| Crystal | Space group | Method | Result |
|---|---|---|---|
| RuNiAl4 | R-3m, rhombohedral | PBEsol | calculated density 4.715 g/cm3; mean NN distance 2.463 Å; lattice parameter a 4.032 Å; lattice constant c 20.09 Å; average distance from the Al site to its 10 nearest neighbors 2.714 Å |
| Zr3MoSi4 | Pm, monoclinic | PBE | V/N 16.8 Å³ per atom |